Computed values

monoclinic HfO2 (P21/c), W on Hf's site next to a vacancy of O, on the O site with 3 Hf neighbours at a mean 2.08 Å, net spin 2 μB at charge 0 and 3 μB at charge -1, in a metastable form at charge 0 / DFT-HSE06 / total mass-weighted distortion ΔQ (0/-1): 2.19 amu^½ Å / largest single-atom relaxation between charge states 0 and -1: 0.15 Å